## Bi2ZnTiO6 (No. 1), element: O
r2SCAN results
mean screening shift of O 1s: 1.10 eV